Computed values

1. Si(100)-(2×1):H with H–Si–Si–H dimers, surface Si atom (bonded to 3 Si, and to Si of the adsorbate; level with the adsorbate-free surface's top heavy atom) beside the adsorbed product of the step Si-H* + Si(nPr)(OMe)3 → Si-Si(nPr)(OMe)2* + MeOH, adsorbed at a surface density of 0.85 × 10¹⁴ per cm²: r²SCAN ΔSCF on r²SCAN+rVV10 geometries (remark: its lab check passed, but had no case like this; the product may have lower forms) Si 2p3/2 core-electron binding energy (CEBE) from the adsorbate-free substrate's vacuum level on a scale anchored to one measured line 103.81 eV, ΔBE(Si 2p3/2) vs. the substrate peak -0.04 eV, initial-state Si 2p3/2 chemical shift referenced to the substrate signal -0.17 eV, final-state (screening) contribution to the Si 2p3/2 binding energy shift from the substrate line 0.13 eV
2. gas-phase abstraction Ti(N(CH3)2)4 + CH3 → Ti(CH3NCH2)(N(CH3)2)3 + CH4: ωB97X-D3(BJ) Hirshfeld charge q(Ti) in the first product 0.40 e, length of the new carbon–hydrogen bond in the second reaction product 1.10 Å, Mayer bond order of the second product's new carbon–hydrogen bond 1.00, Hirshfeld partial charge q(C) in the second product -0.17 e
3. indium zinc oxide (amorphous, 1 In per 2 Zn), O atom (bonded to 1 In and 3 Zn; 3.42 Å from the defect) at an O vacancy holding two H (charge 0; as two H on metals; the missing O was bonded to 4 In; nearest metals In at 2.3 Å, In at 2.6 Å, In at 2.6 Å, In at 2.8 Å and Zn at 3.0 Å): HSE06 on r²SCAN geometries (remark: such values missed their lab check; a learned potential made the glass) ¹⁷O QCC (C_Q) 1.77 MHz
4. Mo (110), bare, reaction Ru(tmm)(CO)3 → C7H5O3Ru* + H* (by C-H scission; Ru(tmm)(CO)3 = tricarbonyl(trimethylenemethane)ruthenium) at a full inhibitor layer of butanal (bound by butanal → C4H7O* + ½ H2; 5.9 per nm²), cell footprint 1.54 nm², gas pressure set to 10 Pa: transition-state theory on rev-vdW-DF2//r²SCAN+rVV10 (remark: not checked against measurements; a higher saddle may lie on the way; an unconfirmed saddle; assumes that the H is carried off; the inhibitors move aside, over an unknown barrier; with estimated vibrations) log10(net TOF / s⁻¹) at 150 °C, without competing reactions -37.6, log10(net TOF / s⁻¹) at 250 °C, without competing reactions -31.0, log10(net TOF / s⁻¹) at 350 °C, without competing reactions -26.5
5. beta-Si3N4 in P63/m, Ge on N's site, charge -2, spin 1/2, on the N site with 3 Si at a mean 1.74 Å, about Cs symmetry, nucleus: Si with 3 N at 1.77 to 1.83 Å and 1 Ge at 2.19 Å, with the most spin: HSE (remark: this charge is never the stable one) atomic spin population (Voronoi partitioning) 0.318 electrons, atomic s spin population ρ_s (PAW sphere) 0.039 electrons, atomic p spin population ρ_p (PAW sphere) 0.081 electrons, integrated d spin density inside the atomic PAW sphere 0.032 electrons
6. gas-phase ion-pair process e⁻ + SiF₂(OH) → SiF₂⁺ + OH⁻ + e⁻: ωB97M-V//ωB97X-D3(BJ) (remark: not checked against measurements) minimum energy thermochemically required for the reaction at 0 K 12.28 eV
7. Cr₂O₃(s) in R-3c, etch reaction 1/2 Cr2O3(s) + 3 Hhfac(g) → Cr(hfac)3(g) + 1.5 H2O(g): ωB97M-V//r²SCAN+rVV10 (remark: only r2SCAN+rVV10 has a lab check's verdict) overall reaction energy per atom removed -0.65 eV
8. amorphous mixed oxide of indium, gallium and zinc in the atomic proportions 2:2:1, Ga atom (bonded to 5 O at 1.86 to 2.13 Å) (the lower in coupling of 2 such), sample 5, generated by quenching, no defect introduced: r²SCAN with semicore states (remark: such values missed their lab check; a learned potential made the glass) ⁷¹Ga QCC (C_Q) -10.8 MHz